Computed values

amorphous InGaZnO4, O atom (bonded to 1 In and 2 Ga; 2.76 Å from the defect) at interstitial H (charge -1; as H on metal; nearest metals Zn at 1.7 Å, Ga at 1.9 Å, In at 3.0 Å, In at 3.3 Å and Zn at 3.4 Å) by HSE06 on r²SCAN geometries (remark: such values missed their lab check; a learned potential made the glass; usually not the lowest form at this charge) => electric quadrupole coupling constant C_Q of the O-17 nucleus 6.08 MHz